Calculated properties

With DD-RSH-CAM, we obtain for the W interstitial (W<sub>i</sub>) in monoclinic ZrO<sub>2</sub> (remark: a lower state may be missing; spin-orbit coupling matters here, and is left out; less sure for a partly filled d or f shell; an unsure finite-size correction; this method missed its lab check) a transition level ε(6+/5+) measured from the VBM of 1.78 eV and a transition level ε(6+/5+) measured down from the CBM of 4.51 eV.
With hybrid DFT (HSE06), we obtain for the Re_Zr substitutional defect in freestanding single-layer β-ZrNCl (remark: depends on the cell's size; such values missed their lab check) a transition level ε(1+/0) measured from the VBM of 2.31 eV, a transition level ε(1+/0) measured down from the CBM of 0.58 eV, a vacuum-referenced (+1/0) charge transition level of -5.12 eV, a transition level ε(0/1-) measured from the VBM of 2.93 eV, a transition level ε(0/1-) measured down from the CBM of -0.04 eV and a vacuum-referenced (0/-1) charge transition level of -4.50 eV.
With hybrid DFT (HSE06), we obtain for Au on Si's site in β-Si3N4 in P63/m (net spin 1 μB at charge -2 and 0 μB at charge -3) a transition level ε(2-/3-) measured from the VBM of 3.39 eV and a transition level ε(2-/3-) measured down from the CBM of 2.38 eV.
Calculations on interstitial Ir in α-Al2O3 in R-3c (net spin 1 μB at charge 0 and 0 μB at charge -1, in a metastable form at charge 0) with DD-r2SCAN (remark: one charge is never the lowest (negative U)) yield a transition level ε(0/1-) measured from the VBM of 6.35 eV and a transition level ε(0/1-) measured down from the CBM of 3.80 eV.
With dielectric-dependent range-separated hybrid r2SCAN, we obtain for interstitial Se inside the layer in free-standing monolayer WSe2 (2H) under 2% biaxial compression (remark: the same atoms are lower as another defect; such values missed their lab check) a transition level ε(0/1-) measured from the VBM of 2.23 eV, a transition level ε(0/1-) measured down from the CBM of 0.43 eV, a vacuum-referenced (0/-1) charge transition level of -3.47 eV, a transition level ε(1-/2-) measured from the VBM of 2.69 eV, a transition level ε(1-/2-) measured down from the CBM of -0.02 eV and a vacuum-referenced (-1/-2) charge transition level of -3.01 eV.
Calculations on a vacancy of C next to a vacancy of C in 4H-SiC in P63mc (on the hexagonal site of C and the quasi-cubic site of C, net spin 0 μB at charge +2 and 1 μB at charge +1) with DD-r2SCAN yield a transition level ε(2+/1+) measured from the VBM of 1.36 eV and a transition level ε(2+/1+) measured down from the CBM of 2.14 eV.
Calculations on Mn incorporated on the Zn sublattice (Mn<sub>Zn</sub>) in wurtzite ZnO (μ<sub>tot</sub>(q = +1) = 4 μB, μ<sub>tot</sub>(q = 0) = 5 μB) with DD-r2SCAN yield a transition level ε(1+/0) measured from the VBM of 1.36 eV and a transition level ε(1+/0) measured down from the CBM of 1.99 eV.
With HISS, we obtain for As incorporated on the O sublattice (As<sub>O</sub>) in beta-Ga<sub>2</sub>O<sub>3</sub> (at the O site with 3 Ga neighbors (average distance 1.91 Å), spin moment 1 μB in the +2 charge state and 0 μB in the +1 charge state, with the +1 charge state in a metastable structure) (remark: one charge is never the lowest (negative U); this method missed its lab check) a transition level ε(2+/1+) measured from the VBM of 2.79 eV and a transition level ε(2+/1+) measured down from the CBM of 2.60 eV.
Calculations on a substitutional Ta impurity (Ta<sub>Si</sub>) in diamond cubic Si (most stable geometry for each charge state) with DD-r2SCAN yield a transition level ε(1+/0) measured from the VBM of 0.29 eV, a pressure coefficient of the (+1/0) transition level relative to the valence band maximum of 56 meV/GPa and a d[E<sub>C</sub> − ε(+1/0)]/dP of -73 meV/GPa. When Si (Fd-3m) is measured, the defect level above the valence band is 0.58 eV (for Ta, donor).
Calculations on Cu incorporated on the Si sublattice (Cu<sub>Si</sub>) in alpha-quartz SiO<sub>2</sub> in P3<sub>2</sub>21, #154 (most stable geometry for each charge state) with hybrid DFT (HSE06) (remark: not checked against measurements) yield a transition level ε(1-/2-) measured from the VBM of 4.33 eV, a pressure coefficient of the (-1/-2) transition level relative to the valence band maximum of 32 meV/GPa and a d[E<sub>C</sub> − ε(-1/-2)]/dP of 73 meV/GPa.
With r2SCAN with HSE06 band edges + a hydrogenic model with r2SCAN's band mass, we obtain for interstitial Li in anatase TiO2 in I41/amd (remark: a lower state may be missing; the host's gap is unsure) a transition level ε(1+/0) measured from the VBM of 3.63 eV and a transition level ε(1+/0) measured down from the CBM of 0.00 eV.
Calculations on Au incorporated on the Mg sublattice (Au<sub>Mg</sub>) in B1 MgO with DD-RSH-CAM (remark: spin-orbit coupling matters here, and is left out; less sure for a partly filled d or f shell; a charge may not be stable; the host's gap may be too wide; this method missed its lab check) yield a transition level ε(2-/3-) measured from the VBM of 8.40 eV and a transition level ε(2-/3-) measured down from the CBM of 0.13 eV.
Calculations on an adsorbed S adatom on a free-standing single puckered layer of SnS with dielectric-dependent range-separated hybrid r2SCAN (remark: such values missed their lab check) yield a transition level ε(0/2-) measured from the VBM of 2.26 eV, a transition level ε(0/2-) measured down from the CBM of 0.82 eV and a vacuum-referenced (0/-2) charge transition level of -3.41 eV.
With DFT (r2SCAN), we obtain for S incorporated on the O sublattice (S<sub>O</sub>) in monoclinic HfO<sub>2</sub> (at the O site with 3 Hf neighbors (average distance 2.08 Å), spin moment 0 μB in the +4 charge state and 1 μB in the +3 charge state, with the +3 charge state in a metastable structure) (remark: it has rearranged away from the named sites; the same atoms are lower as another defect; one charge is never the lowest (negative U); this method missed its lab check) a transition level ε(4+/3+) measured from the VBM of 1.10 eV and a transition level ε(4+/3+) measured down from the CBM of 3.49 eV.
Calculations on Y incorporated on the Li sublattice (Y<sub>Li</sub>) in ferroelectric LiTaO<sub>3</sub> in R3c, #161 with DD-RSH-CAM yield a transition level ε(2+/1+) measured from the VBM of 5.94 eV and a transition level ε(2+/1+) measured down from the CBM of 0.68 eV.
Calculations on Cu incorporated on the Ta sublattice (Cu<sub>Ta</sub>) in anosovite-type Ta<sub>3</sub>N<sub>5</sub> (site 8f (6 × N, mean bond length 2.09 Å)) with G0W0@r2SCAN + r2SCAN relaxation energies (remark: less sure for a partly filled d or f shell; a charge may not be stable; not converged with the cell's size; not checked against measurements) yield a transition level ε(3-/4-) measured from the VBM of 2.12 eV.
With G0W0@r2SCAN + r2SCAN relaxation energies, we obtain for Cl incorporated on the N sublattice (Cl<sub>N</sub>) in c-BN (remark: an unsure finite-size correction; the host's gap may be too narrow; not converged with the cell's size; not checked against measurements) a transition level ε(2+/1+) measured from the VBM of 4.98 eV.
With r2SCAN+rVV10, we obtain for O<sub>2</sub>_S in free-standing monolayer 1T-PtS<sub>2</sub> (remark: such values missed their lab check) a transition level ε(1+/0) measured from the VBM of -0.28 eV, a transition level ε(1+/0) measured down from the CBM of 2.34 eV, a vacuum-referenced (+1/0) charge transition level of -6.96 eV, a transition level ε(0/1-) measured from the VBM of 2.33 eV, a transition level ε(0/1-) measured down from the CBM of -0.27 eV and a vacuum-referenced (0/-1) charge transition level of -4.35 eV.
With hybrid DFT (HSE06), we obtain for Sr incorporated on the Mo sublattice (Sr<sub>Mo</sub>) in 2H-MoS<sub>2</sub> in P6<sub>3</sub>/mmc, #194 (remark: a lower state may be missing; the carriers may be the host's own) a transition level ε(1-/2-) measured from the VBM of 0.91 eV and a transition level ε(1-/2-) measured down from the CBM of 0.54 eV.
With hybrid DFT (HSE06), we obtain for the H-Ti pair (H<sub>i</sub>–Ti<sub>Hf</sub>) in ordered Hf<sub>0.5</sub>Zr<sub>0.5</sub>O<sub>2</sub> in Pc, #7 (ordered alloy, lowest-energy configuration for each charge state) (remark: not checked against measurements) a transition level ε(0/2-) measured from the VBM of 4.27 eV, a pressure coefficient of the (0/-2) transition level relative to the valence band maximum of 9 meV/GPa and a d[E<sub>C</sub> − ε(0/-2)]/dP of 2 meV/GPa.
Calculations on the Ag interstitial (Ag<sub>i</sub>) in wurtzite GaN (most stable geometry for each charge state) with DD-r2SCAN (remark: not checked against measurements) yield a transition level ε(2+/1+) measured from the VBM of 0.50 eV, a pressure coefficient of the (+2/+1) transition level relative to the valence band maximum of -6 meV/GPa and a d[E<sub>C</sub> − ε(+2/+1)]/dP of 44 meV/GPa.
Calculations on freestanding BiOCl monolayer with one O vacancy with hybrid DFT (HSE06) (remark: such values missed their lab check) yield a transition level ε(2+/0) measured from the VBM of 2.46 eV, a transition level ε(2+/0) measured down from the CBM of 1.31 eV, a vacuum-referenced (+2/0) charge transition level of -5.72 eV, a transition level ε(0/2-) measured from the VBM of 3.55 eV, a transition level ε(0/2-) measured down from the CBM of 0.22 eV and a vacuum-referenced (0/-2) charge transition level of -4.63 eV.
Calculations on Al incorporated on the In sublattice (Al<sub>In</sub>) in bixbyite In<sub>2</sub>O<sub>3</sub> in Ia-3, #206 (8a site, CN = 6 (O), d<sub>avg</sub> = 2.18 Å) with hybrid DFT (HSE06) (remark: the carriers may be the host's own; a charge may not be stable; the host's gap may be too narrow) yield a transition level ε(2+/0) measured from the VBM of 0.51 eV and a transition level ε(2+/0) measured down from the CBM of 2.10 eV.
With r2SCAN with HSE06 band edges, we obtain for Cl on As's site in CuAu-ordered GaAlAs2 in P-4m2 (an ordered alloy) (remark: a charge may not be stable) a transition level ε(0/1-) measured from the VBM of 1.83 eV and a transition level ε(0/1-) measured down from the CBM of 0.01 eV.